Simulation summary

K2CaCu2Cl6 (C2/m) was studied in r2SCAN+rVV10 shifted to the HSE06 gap, where its n(0) equals 1.70, its high-frequency relative permittivity equals 2.88, its n(589 nm) equals 1.73, its long-wavelength birefringence equals 0.035, its birefringence Δn at 589 nm equals 0.035 and its Abbe's number equals 34. Mg$_2$TiFeRh$_4$ (P4/mmm) was studied in r²SCAN, where its mean atomic volume equals 14.2 Å3/atom.